Computed values

ZrPdZnIn (#44) was studied in PET-OMAD-S (machine-learned potential), where its highest zone-centre vibration of the computed cell equals 199.0 cm⁻¹.

NbCu2 (#139) was studied in DFT-PBEsol, where its elastic constant C13 equals 149.9 GPa, its elastic constant C33 equals 218.8 GPa, its elastic constant C44 equals 111.9 GPa, its Poisson's ratio (Hill average) equals 0.344, its longitudinal speed of sound in a polycrystal equals 5.310 km/s and its transverse speed of sound in a polycrystal equals 2.589 km/s.

Ti2HfNbC4 (#99) (fixed Ti2TaNbC4 cell) was studied in HISS, where its density of states within about 0.2 eV of the Fermi level equals 0.152 states/eV per atom.

zinc telluride (#181) (sheared by +2.25% between the [0001] and [1-100] axes) was studied in DFT-r2SCAN, where its energy relative to the unstrained cell equals 1.299 meV/atom and its shear stress equals 0.714 GPa.

Within DFT-HSE06, FeGa2Si (#194) (fixed FeAl2Si cell) (remark: without LO-TO splitting) is found to have a highest zone-center phonon frequency of 383 cm-1.

Ga3BN3As (#156) was studied in DFT-HSE06, where its calculated band gap equals 0.3 eV.

Within r2SCAN-L, Y3LuAl4 (#229) is found to have a density of states within about 0.4 eV of the Fermi level of 0.417 states/eV per atom and an energy of mixing from YAl and LuAl in the Pm-3m structure of 4.195 meV/atom.

NaLi2As (#225) was studied in PET-OMat-S (machine-learned potential), where its longitudinal speed of sound in a polycrystal equals 4.846 km/s, its transverse speed of sound in a polycrystal equals 2.937 km/s and its elastic Debye temperature equals 378.4 K.